Simulation summary

Ta2W2MoN5 [P3m1], +0.8% uniaxial strain along [0001] / HSE06 / density of states within about 0.2 eV of the Fermi level 0.362 states/eV per atom / energy relative to the unstrained cell 1.452 meV/atom / uniaxial stress, positive in tension 4.576 GPa
Zr4SeS [C2/m] / PBEsol / density of states within about 0.4 eV of the Fermi level 0.616 states/eV per atom / shear modulus (Hill average) 59.87 GPa / Young's modulus (Hill average) 154.3 GPa / highest zone-centre vibration of the computed cell 298.6 cm⁻¹ / energy of mixing from Zr2S and Zr2Se in the P63/mmc structure 11.37 meV/atom / Poisson's ratio (Hill average) 0.288
IrNbTaTi [F-43m], biaxially strained by -1.5% in the (001) plane / r2SCAN / density 13.43 g/cm³ / mean distance to the nearest neighbour 2.743 Å / shortest distance from Nb to its first shell of neighbours 2.743 Å / longest distance from Nb to its first shell of neighbours 2.743 Å / strain normal to the (001) plane 1.423 %
AuRb2H5 [I4mm], biaxially strained by +3.6% in the (001) plane / HSE06 (remark: without LO-TO splitting) / top optical phonon 2083 cm⁻¹